Simulation summary

aqueous conversion of [Co(C7H6N2)(OH)(H2O)3]⁺ (trigonal bipyramidal, quartet, ligand bound by 1 ring N, protonated at ring N) to [Co(C7H5N2)(H2O)5]⁺ (octahedral, quartet, ligand bound by 1 ring N), balanced by liquid water; ligand, in any protonation state: benzimidazole
functional: ωB97M-V/SMD//B3LYP-D4 with no outer waters
remark: not checked against measurements
standard Gibbs energy change at 25 °C: 3.1 kJ/mol

aqueous conversion of [WF3(OH)(H2O)2] (octahedral, triplet) to [WF3(OH)(H2O)2] (octahedral, singlet)
functional: LC-ωPBE-D3(BJ)/SMD//B3LYP-D4 with no outer waters
remark: not checked against measurements
standard Gibbs energy change at 25 °C: 72.2 kJ/mol

aqueous conversion of [Hf(C7H3NO4)(OH)2(H2O)2] (pentagonal bipyramidal, singlet, ligand bound by 2 carboxyl O and 1 ring N) to [Hf(C7H3NO4)(OH)2(H2O)] (octahedral, singlet, ligand bound by 2 carboxyl O and 1 ring N), balanced by liquid water; ligand, in any protonation state: dipicolinate
functional: r2SCAN-D4/SMD//B3LYP-D4 with no outer waters
remark: not checked against measurements
standard Gibbs energy change at 25 °C: 21.6 kJ/mol

aqueous conversion of [Ti(C2H3O3)(OH)(H2O)4]²⁺ (octahedral, singlet, ligand bound by 1 alcohol O, protonated at carboxyl O) to [TiO(C2H4O3)(H2O)4]²⁺ (octahedral, singlet, ligand bound by 1 carboxyl O, protonated at alcohol O and carboxyl O), balanced by liquid water; ligand, in any protonation state: glycolate
functional: LC-ωPBE-D3(BJ)/SMD//B3LYP-D4 with no outer waters
remark: not checked against measurements
standard Gibbs energy change at 25 °C: 6.2 kJ/mol

aqueous conversion of [Y(C6H4O2)2(H2O)4]⁻ (square antiprismatic, singlet, ligand bound by 4 phenolic O) to [Y(C6H4O2)2(H2O)3]⁻ (pentagonal bipyramidal, singlet, ligand bound by 4 phenolic O), balanced by liquid water; ligand, in any protonation state: catecholate
functional: PBE0-D3(BJ)/SMD//B3LYP-D4 with no outer waters
remark: not checked against measurements
standard Gibbs energy change at 25 °C: -12.4 kJ/mol

aqueous conversion of [In(C5H8NO2)(H2O)4]²⁺ (octahedral, singlet, ligand bound by 1 amine N and 1 carboxyl O) to [In(C5H9NO2)(OH)(H2O)4]²⁺ (octahedral, singlet, ligand bound by 1 carboxyl O, protonated at amine N), balanced by liquid water; ligand, in any protonation state: L-prolinate
functional: r2SCAN-D4/SMD//B3LYP-D4 with no outer waters
remark: not checked against measurements
standard Gibbs energy change at 25 °C: -6.2 kJ/mol

aqueous conversion of [Fe(C2O4)(OH)(H2O)3]⁻ (octahedral, quintet, ligand bound by 2 carboxyl O) to [Fe(C2O4)(OH)(H2O)2]⁻ (trigonal bipyramidal, quintet, ligand bound by 2 carboxyl O), balanced by liquid water; ligand, in any protonation state: oxalate
functional: r2SCAN-D4/SMD//B3LYP-D4 with no outer waters
remark: not checked against measurements
standard Gibbs energy change at 25 °C: -3.4 kJ/mol

aqueous conversion of [GaF3(OH)(H2O)]⁻ (trigonal bipyramidal, singlet) to [GaF3(OH)(H2O)2]⁻ (octahedral, singlet), water in the balanced reaction taken as liquid
functional: PBE0-D3(BJ)/SMD//B3LYP-D4 with no outer waters
remark: not checked against measurements
standard Gibbs energy change at 25 °C: 28.8 kJ/mol

aqueous conversion of [Pt(C3H3O4)(H2O)3]⁺ (square planar, singlet, ligand bound by 1 carboxyl O, protonated at carboxyl O) to [Pt(C3H3O4)(H2O)2]⁺ (square planar, singlet, ligand bound by 2 carboxyl O, protonated at carboxyl O), balanced by liquid water; ligand, in any protonation state: malonate
functional: LC-ωPBE-D3(BJ)/SMD//B3LYP-D4 with no outer waters
remark: not checked against measurements
standard Gibbs energy change at 25 °C: 0.1 kJ/mol

aqueous conversion of [Hg(NH2OH)2(H2O)3]²⁺ (distorted square pyramidal, singlet, ligand bound by 2 amine N, protonated at O on N ×2) to [Hg(NH2OH)2(H2O)2]²⁺ (seesaw, singlet, ligand bound by 2 amine N, protonated at O on N ×2), balanced by liquid water; ligand, in any protonation state: hydroxylamine
functional: ωB97M-V/SMD//B3LYP-D4 with no outer waters
remark: not checked against measurements
standard Gibbs energy change at 25 °C: 6.0 kJ/mol

aqueous conversion of [Mn(C2H3O2)(OH)(H2O)4] (distorted octahedral, sextet, ligand bound by 1 carboxyl O) to [Mn(C2H3O2)(OH)(H2O)3] (trigonal bipyramidal, sextet, ligand bound by 1 carboxyl O), balanced by liquid water; ligand, in any protonation state: acetate
functional: LC-ωPBE-D3(BJ)/SMD//B3LYP-D4 with no outer waters
remark: not checked against measurements
standard Gibbs energy change at 25 °C: -15.5 kJ/mol

aqueous conversion of [Ce(C6H6O7)(H2O)6]⁺ (capped square antiprismatic, doublet, ligand bound by 1 alcohol OH and 2 carboxyl O, protonated at carboxyl O and coordinated alcohol O) to [Ce(C6H6O7)(H2O)5]⁺ (dodecahedral, doublet, ligand bound by 1 alcohol OH and 2 carboxyl O, protonated at carboxyl O and coordinated alcohol O), balanced by liquid water; ligand, in any protonation state: citrate
functional: r2SCAN-D4/SMD//B3LYP-D4 with no outer waters
remark: not checked against measurements; Ce's f orbital was held fixed, which can move it by several kJ/mol
standard Gibbs energy change at 25 °C: -0.9 kJ/mol

the aqueous conversion of [Y(C2O4)(OH)(H2O)5] (dodecahedral, singlet, ligand bound by 2 carboxyl O) to [Y(C2O4)(OH)(H2O)4] (pentagonal bipyramidal, singlet, ligand bound by 2 carboxyl O), balanced by liquid water; ligand, in any protonation state: oxalate
functional: ωB97M-V/SMD//B3LYP-D4 with 12 explicit outer waters and a learned potential's vibrations
remark: not checked against measurements; unsure by about 10 kJ/mol
standard Gibbs energy change at 25 °C: 4.0 kJ/mol

the aqueous conversion of [Zn(C7H3NO4)(H2O)4] (octahedral, singlet, ligand bound by 1 carboxyl O and 1 ring N) to [Zn(C7H3NO4)(H2O)3] (trigonal bipyramidal, singlet, ligand bound by 1 carboxyl O and 1 ring N), balanced by liquid water; ligand, in any protonation state: dipicolinate
functional: LC-ωPBE-D3(BJ)/SMD//B3LYP-D4 with no outer waters
remark: not checked against measurements
standard Gibbs energy change at 25 °C: -6.1 kJ/mol

aqueous conversion of [Ba(C6H4O2)(H2O)6] (distorted dodecahedral, singlet, ligand bound by 2 phenolic O) to [Ba(C6H4O2)(H2O)5] (capped trigonal prismatic, singlet, ligand bound by 2 phenolic O), balanced by liquid water; ligand, in any protonation state: catecholate
functional: PBE0-D3(BJ)/SMD//B3LYP-D4 with no outer waters
remark: not checked against measurements
standard Gibbs energy change at 25 °C: -5.4 kJ/mol

the aqueous conversion of [Cu(H2O2)(O2)(H2O)4]⁺ (octahedral, triplet, ligand bound by 1 O and 1 OH, protonated at O and coordinated O) to [Cu(H2O2)(O2)(H2O)3]⁺ (square pyramidal, triplet, ligand bound by 1 O and 1 OH, protonated at O and coordinated O), balanced by liquid water; ligand, in any protonation state: peroxide
functional: ωB97M-V/SMD//B3LYP-D4 with no outer waters
remark: not checked against measurements; a ligand is largely a radical, so the oxidation state is only formal
standard Gibbs energy change at 25 °C: 6.5 kJ/mol

aqueous conversion of [InBr2(H2O)4]⁺ (octahedral, singlet) to [InBr2(H2O)5]⁺ (pentagonal bipyramidal, singlet), water in the balanced reaction taken as liquid
functional: PBE0-D3(BJ)/SMD//B3LYP-D4 with no outer waters
remark: not checked against measurements
standard Gibbs energy change at 25 °C: 29.3 kJ/mol

aqueous conversion of [Cu(C7H6N2)(H2O)5]²⁺ (octahedral, doublet, ligand bound by 1 ring N, protonated at ring N) to [Cu(C7H6N2)(H2O)4]²⁺ (square pyramidal, doublet, ligand bound by 1 ring N, protonated at ring N), balanced by liquid water; ligand, in any protonation state: benzimidazole
functional: PBE0-D3(BJ)/SMD//B3LYP-D4 with no outer waters
remark: not checked against measurements
standard Gibbs energy change at 25 °C: -0.3 kJ/mol

aqueous conversion of [Cd(C6H4O2)2(H2O)2]²⁻ (distorted trigonal bipyramidal, singlet, ligand bound by 3 phenolic O) to [Cd(C6H4O2)2]²⁻ (tetrahedral, singlet, ligand bound by 4 phenolic O), balanced by liquid water; ligand, in any protonation state: catecholate
functional: ωB97M-V/SMD//B3LYP-D4 with no outer waters
remark: not checked against measurements
standard Gibbs energy change at 25 °C: -29.1 kJ/mol

aqueous conversion of [Pt(CH3N5)(OH)4(H2O)] (octahedral, singlet, ligand bound by 1 ring N, protonated at ring N) to [Pt(CH2N5)(OH)3(H2O)2] (octahedral, singlet, ligand bound by 1 ring N), balanced by liquid water; ligand, in any protonation state: 5-aminotetrazolate
functional: ωB97M-V/SMD//B3LYP-D4 with no outer waters
remark: not checked against measurements
standard Gibbs energy change at 25 °C: 3.7 kJ/mol

aqueous conversion of [Ru(C2H3O2)(OH)3(H2O)2] (octahedral, triplet, ligand bound by 1 carboxyl O) to [Ru(C2H3O2)(OH)3(H2O)2] (octahedral, singlet, ligand bound by 1 carboxyl O), ligand, in any protonation state: acetate
functional: PBE0-D3(BJ)/SMD//B3LYP-D4 with no outer waters
remark: not checked against measurements
standard Gibbs energy change at 25 °C: 21.8 kJ/mol

aqueous conversion of [Co(C3H4N2)2(OH)(H2O)3]⁺ (octahedral, quartet, ligand bound by 2 ring N, protonated at ring N ×2) to [Co(C3H4N2)2(OH)(H2O)2]⁺ (trigonal bipyramidal, quartet, ligand bound by 2 ring N, protonated at ring N ×2), balanced by liquid water; ligand, in any protonation state: pyrazole
functional: r2SCAN-D4/SMD//B3LYP-D4 with no outer waters
remark: not checked against measurements
standard Gibbs energy change at 25 °C: -5.1 kJ/mol

aqueous conversion of [Bi(C6H6O7)(H2O)5]⁺ (dodecahedral, singlet, ligand bound by 1 alcohol OH and 2 carboxyl O, protonated at carboxyl O and coordinated alcohol O) to [Bi(C6H6O7)(H2O)3]⁺ (pentagonal pyramidal, singlet, ligand bound by 1 alcohol OH and 2 carboxyl O, protonated at carboxyl O and coordinated alcohol O), balanced by liquid water; ligand, in any protonation state: citrate
functional: ωB97M-V/SMD//B3LYP-D4 with 12 explicit outer waters and a learned potential's vibrations
remark: not checked against measurements; unsure by about 10 kJ/mol
standard Gibbs energy change at 25 °C: 16.0 kJ/mol

aqueous conversion of [Pb(CH2N5)(OH)(H2O)3] (roughly square pyramidal, singlet, ligand bound by 1 ring N) to [Pb(CH2N5)(OH)(H2O)] (trigonal pyramidal, singlet, ligand bound by 1 ring N), balanced by liquid water; ligand, in any protonation state: 5-aminotetrazolate
functional: r2SCAN-D4/SMD//B3LYP-D4 with no outer waters
remark: not checked against measurements
standard Gibbs energy change at 25 °C: -4.1 kJ/mol